{"formula": "cubic PuZn2", "sg": "Fd-3m", "xc": "MACE-MPA-0 (machine-learned potential)", "isotropic shear modulus μ (Hill approximation) [GPa]": 32.98, "VRH Young's modulus [GPa]": 86.17, "stiffness matrix element C11 [GPa]": 135.9, "stiffness matrix element C12 [GPa]": 43.36, "stiffness matrix element C44 [GPa]": 26.22, "polycrystalline Poisson's ratio ν (Hill average)": 0.306}
{"formula": "Li2UO3", "sg": "C2/m", "xc": "SevenNet-0 (machine-learned potential)", "remark": "doubtful: the cell is unstable against strain in DFT", "isotropic shear modulus μ (Hill approximation) [GPa]": 22.25, "VRH Young's modulus [GPa]": 60.74, "polycrystalline Poisson's ratio ν (Hill average)": 0.365, "vL (polycrystal) [km/s]": 3.897, "vt (polycrystal) [km/s]": 1.796, "Debye temperature ΘD from the average sound velocity [K]": 262.9}
{"formula": "orthorhombic Ca3Mn2CoRu3Sb6", "sg": "F222", "xc": "MACE-MPA-0 (machine-learned potential)", "isotropic shear modulus μ (Hill approximation) [GPa]": 22.53, "VRH Young's modulus [GPa]": 61.59, "polycrystalline Poisson's ratio ν (Hill average)": 0.367, "vL (polycrystal) [km/s]": 3.955, "vt (polycrystal) [km/s]": 1.813, "Debye temperature ΘD from the average sound velocity [K]": 219.2}
{"formula": "monoclinic Ti2Co7", "sg": "C2/m", "xc": "MACE-MPA-0 (machine-learned potential)", "isotropic shear modulus μ (Hill approximation) [GPa]": 61.90, "VRH Young's modulus [GPa]": 169.0, "polycrystalline Poisson's ratio ν (Hill average)": 0.365, "vL (polycrystal) [km/s]": 6.112, "vt (polycrystal) [km/s]": 2.817, "Debye temperature ΘD from the average sound velocity [K]": 412.4}
{"formula": "monoclinic NaGaHfTe4", "sg": "Cm", "xc": "SevenNet-0 (machine-learned potential)", "isotropic shear modulus μ (Hill approximation) [GPa]": 6.91, "VRH Young's modulus [GPa]": 18.78, "polycrystalline Poisson's ratio ν (Hill average)": 0.360, "vL (polycrystal) [km/s]": 2.335, "vt (polycrystal) [km/s]": 1.093, "Debye temperature ΘD from the average sound velocity [K]": 115.3}
{"formula": "trigonal SrCuTeO6", "sg": "P-31c", "xc": "SevenNet-l3i5 (machine-learned potential)", "isotropic shear modulus μ (Hill approximation) [GPa]": 36.06, "VRH Young's modulus [GPa]": 95.01, "frequency of the highest optical mode at Γ in the computed cell [1/cm]": 651.7, "ΔE relative to the P312 configuration [meV/atom]": -0.223, "polycrystalline Poisson's ratio ν (Hill average)": 0.318, "vL (polycrystal) [km/s]": 5.230}
{"formula": "tetragonal Tl2CuCl2Br2", "sg": "I4/mmm", "xc": "MACE-MPA-0 (machine-learned potential)", "isotropic shear modulus μ (Hill approximation) [GPa]": 3.52, "VRH Young's modulus [GPa]": 9.73, "stiffness matrix element C11 [GPa]": 19.23, "stiffness matrix element C12 [GPa]": 17.79, "stiffness matrix element C13 [GPa]": 9.05, "stiffness matrix element C33 [GPa]": 18.53}
{"formula": "CuAuIn", "sg": "Imma", "xc": "PET-OMat-S (machine-learned potential)", "isotropic shear modulus μ (Hill approximation) [GPa]": 27.43, "VRH Young's modulus [GPa]": 73.91, "polycrystalline Poisson's ratio ν (Hill average)": 0.347, "vL (polycrystal) [km/s]": 3.332, "vt (polycrystal) [km/s]": 1.613, "Debye temperature ΘD from the average sound velocity [K]": 199.8}
{"formula": "tetragonal Fe2CuAlC", "sg": "P4/mmm", "xc": "r²SCAN", "remark": "doubtful", "isotropic shear modulus μ (Hill approximation) [GPa]": 80.25, "VRH Young's modulus [GPa]": 209.3, "stiffness matrix element C11 [GPa]": 351.2, "stiffness matrix element C12 [GPa]": 104.8, "stiffness matrix element C13 [GPa]": 89.47, "stiffness matrix element C33 [GPa]": 334.3}
{"formula": "triclinic ordered LiAl0.25Ga0.75O2", "sg": "P1", "xc": "MACE-MPA-0 (machine-learned potential)", "isotropic shear modulus μ (Hill approximation) [GPa]": 51.41, "VRH Young's modulus [GPa]": 128.8, "polycrystalline Poisson's ratio ν (Hill average)": 0.253, "vL (polycrystal) [km/s]": 6.507, "vt (polycrystal) [km/s]": 3.743, "Debye temperature ΘD from the average sound velocity [K]": 555.1}
{"formula": "orthorhombic ordered Mg0.2Hg0.4Zn0.4S", "sg": "C2221", "xc": "PET-OMat-S (machine-learned potential)", "isotropic shear modulus μ (Hill approximation) [GPa]": 21.99, "VRH Young's modulus [GPa]": 58.58, "polycrystalline Poisson's ratio ν (Hill average)": 0.332, "vL (polycrystal) [km/s]": 4.138, "vt (polycrystal) [km/s]": 2.077, "Debye temperature ΘD from the average sound velocity [K]": 242.7}
{"formula": "In3GaP4O16", "sg": "C2", "xc": "PET-OMat-S (machine-learned potential)", "isotropic shear modulus μ (Hill approximation) [GPa]": 45.78, "VRH Young's modulus [GPa]": 125.8, "polycrystalline Poisson's ratio ν (Hill average)": 0.374, "vL (polycrystal) [km/s]": 6.389, "vt (polycrystal) [km/s]": 2.863, "Debye temperature ΘD from the average sound velocity [K]": 448.7}
{"formula": "monoclinic Cu2HgPbSe2Te2", "sg": "C2", "xc": "MACE-MPA-0 (machine-learned potential)", "isotropic shear modulus μ (Hill approximation) [GPa]": 10.47, "VRH Young's modulus [GPa]": 28.87, "polycrystalline Poisson's ratio ν (Hill average)": 0.379, "vL (polycrystal) [km/s]": 2.828, "vt (polycrystal) [km/s]": 1.247, "Debye temperature ΘD from the average sound velocity [K]": 136.0}
{"formula": "cubic Rb2SeI6", "sg": "Fm-3m", "xc": "r²SCAN", "isotropic shear modulus μ (Hill approximation) [GPa]": 5.91, "VRH Young's modulus [GPa]": 15.26, "stiffness matrix element C11 [GPa]": 17.23, "stiffness matrix element C12 [GPa]": 9.57, "stiffness matrix element C44 [GPa]": 7.91}
{"formula": "monoclinic ordered La4WTe2Se0.5S0.5", "sg": "C2/m", "xc": "PET-OMat-S (machine-learned potential)", "isotropic shear modulus μ (Hill approximation) [GPa]": 26.43, "VRH Young's modulus [GPa]": 67.80, "polycrystalline Poisson's ratio ν (Hill average)": 0.283, "vL (polycrystal) [km/s]": 3.565, "vt (polycrystal) [km/s]": 1.962, "Debye temperature ΘD from the average sound velocity [K]": 205.6}
{"formula": "rhombohedral Rb4HgP2", "sg": "R-3m", "xc": "PET-OMAD-S (machine-learned potential)", "isotropic shear modulus μ (Hill approximation) [GPa]": 6.73, "VRH Young's modulus [GPa]": 17.65, "stiffness matrix element C11 [GPa]": 26.16, "stiffness matrix element C12 [GPa]": 10.49, "stiffness matrix element C13 [GPa]": 7.90, "stiffness matrix element C33 [GPa]": 36.69}
{"formula": "orthorhombic Ag9Li", "sg": "Pmmm", "xc": "GFN1-xTB (tight binding)", "isotropic shear modulus μ (Hill approximation) [GPa]": 18.92, "VRH Young's modulus [GPa]": 52.63, "polycrystalline Poisson's ratio ν (Hill average)": 0.391, "vL (polycrystal) [km/s]": 3.480, "vt (polycrystal) [km/s]": 1.474, "Debye temperature ΘD from the average sound velocity [K]": 187.1}
{"formula": "cubic ordered Hf0.5Ti0.5Cl3", "sg": "Fm-3m", "xc": "SevenNet-l3i5 (machine-learned potential)", "isotropic shear modulus μ (Hill approximation) [GPa]": 20.43, "VRH Young's modulus [GPa]": 52.93, "stiffness matrix element C11 [GPa]": 102.6, "stiffness matrix element C12 [GPa]": 13.41, "stiffness matrix element C44 [GPa]": 11.37, "polycrystalline Poisson's ratio ν (Hill average)": 0.295}
{"formula": "orthorhombic ordered ZnS0.25Se0.5Te0.25", "sg": "Pmm2", "xc": "WC", "isotropic shear modulus μ (Hill approximation) [GPa]": 24.81, "VRH Young's modulus [GPa]": 65.71, "polycrystalline Poisson's ratio ν (Hill average)": 0.324, "vL (polycrystal) [km/s]": 4.308, "vt (polycrystal) [km/s]": 2.197}
{"formula": "Ni5B2", "sg": "Cmmm", "xc": "PBEsol", "isotropic shear modulus μ (Hill approximation) [GPa]": 78.08, "VRH Young's modulus [GPa]": 211.3, "polycrystalline Poisson's ratio ν (Hill average)": 0.353, "vL (polycrystal) [km/s]": 6.428, "vt (polycrystal) [km/s]": 3.062, "Debye temperature ΘD from the average sound velocity [K]": 493.4}
{"formula": "monoclinic MgIn2SeSTe2", "sg": "Pc", "xc": "MACE-MPA-0+D3(BJ) (machine-learned potential)", "isotropic shear modulus μ (Hill approximation) [GPa]": 13.80, "VRH Young's modulus [GPa]": 36.15, "frequency of the highest optical mode at Γ in the computed cell [1/cm]": 304.0, "energy difference ΔE with respect to the P1 arrangement having 67% dissimilar-atom pairs [meV/atom]": 7.303, "polycrystalline Poisson's ratio ν (Hill average)": 0.310, "vL (polycrystal) [km/s]": 3.233}
{"formula": "RhNiCu3Al5", "sg": "P4mm", "xc": "MACE-MPA-0 (machine-learned potential)", "isotropic shear modulus μ (Hill approximation) [GPa]": 52.46, "VRH Young's modulus [GPa]": 140.4, "stiffness matrix element C11 [GPa]": 174.1, "stiffness matrix element C12 [GPa]": 127.8, "stiffness matrix element C13 [GPa]": 129.4, "stiffness matrix element C33 [GPa]": 183.5}
{"formula": "hexagonal Ti2PtAl3", "sg": "P63/mmc", "xc": "MACE-MPA-0 (machine-learned potential)", "isotropic shear modulus μ (Hill approximation) [GPa]": 67.34, "VRH Young's modulus [GPa]": 170.9, "stiffness matrix element C11 [GPa]": 210.6, "stiffness matrix element C12 [GPa]": 63.09, "stiffness matrix element C13 [GPa]": 88.56, "stiffness matrix element C33 [GPa]": 210.9}
{"formula": "monoclinic ordered SrSi0.25Ge0.75", "sg": "Cm", "xc": "SevenNet-l3i5 (machine-learned potential)", "isotropic shear modulus μ (Hill approximation) [GPa]": 21.49, "VRH Young's modulus [GPa]": 53.62, "polycrystalline Poisson's ratio ν (Hill average)": 0.248, "vL (polycrystal) [km/s]": 3.879, "vt (polycrystal) [km/s]": 2.247, "Debye temperature ΘD from the average sound velocity [K]": 241.4}
{"formula": "Sn3Zn2CdSe3Te3", "sg": "P31m", "xc": "PET-MAD-S 1.6 (machine-learned potential)", "isotropic shear modulus μ (Hill approximation) [GPa]": 16.10, "VRH Young's modulus [GPa]": 42.43, "polycrystalline Poisson's ratio ν (Hill average)": 0.317, "vL (polycrystal) [km/s]": 3.270, "vt (polycrystal) [km/s]": 1.692, "Debye temperature ΘD from the average sound velocity [K]": 181.5}
{"formula": "trigonal ordered Cd0.5Zn0.5Se0.75Te0.25", "sg": "P3m1", "xc": "PET-OMat-S (machine-learned potential)", "isotropic shear modulus μ (Hill approximation) [GPa]": 17.64, "VRH Young's modulus [GPa]": 46.76, "stiffness matrix element C11 [GPa]": 65.09, "stiffness matrix element C12 [GPa]": 33.11, "stiffness matrix element C13 [GPa]": 30.28, "stiffness matrix element C33 [GPa]": 86.85}
{"formula": "Ti2Co3Si", "sg": "P63/mmc", "xc": "MACE-MPA-0 (machine-learned potential)", "isotropic shear modulus μ (Hill approximation) [GPa]": 76.73, "VRH Young's modulus [GPa]": 204.3, "stiffness matrix element C11 [GPa]": 368.8, "stiffness matrix element C12 [GPa]": 139.8, "stiffness matrix element C13 [GPa]": 127.2, "stiffness matrix element C33 [GPa]": 302.1}
{"formula": "Ga6N3P2As", "sg": "Pmm2", "xc": "MACE-MPA-0 (machine-learned potential)", "isotropic shear modulus μ (Hill approximation) [GPa]": 37.10, "VRH Young's modulus [GPa]": 96.59, "polycrystalline Poisson's ratio ν (Hill average)": 0.302, "Vickers hardness HV from an empirical formula [GPa]": 5.602, "vL (polycrystal) [km/s]": 5.079, "vt (polycrystal) [km/s]": 2.706}
{"formula": "cubic In2Pd6B", "sg": "Fm-3m", "xc": "PET-MAD-S 1.6 (machine-learned potential)", "isotropic shear modulus μ (Hill approximation) [GPa]": 52.30, "VRH Young's modulus [GPa]": 140.6, "stiffness matrix element C11 [GPa]": 211.8, "stiffness matrix element C12 [GPa]": 119.8, "stiffness matrix element C44 [GPa]": 56.98, "polycrystalline Poisson's ratio ν (Hill average)": 0.344}
{"formula": "tetragonal Ba2Mg2As2O", "sg": "I4/mmm", "xc": "MACE-MPA-0 (machine-learned potential)", "isotropic shear modulus μ (Hill approximation) [GPa]": 25.87, "VRH Young's modulus [GPa]": 62.06, "stiffness matrix element C11 [GPa]": 77.10, "stiffness matrix element C12 [GPa]": 33.62, "stiffness matrix element C13 [GPa]": 16.37, "stiffness matrix element C33 [GPa]": 42.85}
{"formula": "monoclinic AsSbSTe2", "sg": "Cm", "xc": "PET-OMat-S (machine-learned potential)", "remark": "doubtful: it relaxed to a cell whose proportions differ from the given one's by over 8%", "isotropic shear modulus μ (Hill approximation) [GPa]": 6.80, "VRH Young's modulus [GPa]": 17.89, "polycrystalline Poisson's ratio ν (Hill average)": 0.316, "vL (polycrystal) [km/s]": 2.170, "vt (polycrystal) [km/s]": 1.125, "Debye temperature ΘD from the average sound velocity [K]": 120.8}
{"formula": "Mg3STe2", "sg": "Imm2", "xc": "vdW-DF2", "isotropic shear modulus μ (Hill approximation) [GPa]": 16.25, "VRH Young's modulus [GPa]": 42.58, "polycrystalline Poisson's ratio ν (Hill average)": 0.311, "vL (polycrystal) [km/s]": 4.301, "vt (polycrystal) [km/s]": 2.254}